{"formula": "Ga2 Ge1 Sb2 Si1", "sg": "P3m1", "case": "(01-11) surface", "xc": "RPBE", "remark": "on the GaSiSb side of (01−11), next to Si", "final-state energy E_FS for CO₂ dissociation (adjacent fragments, RPBE) [eV]": -0.29}
{"formula": "Ba1 Ca2 O3", "sg": "P-3m1", "case": "(10-13) surface", "xc": "r²SCAN", "surface energy per unit area [J/m²]": 0.65}
{"formula": "Mg1 O48 V16 Zn15", "sg": "P1", "xc": "r2SCAN+U", "bulk modulus K [GPa]": 164}
{"formula": "Ge2 N2 O1", "sg": "Cmc2₁", "xc": "r²SCAN", "depth of the in-gap state of the self-trapped hole [eV]": 1.24, "self-trapping energy E_ST of a hole [eV]": 0.40}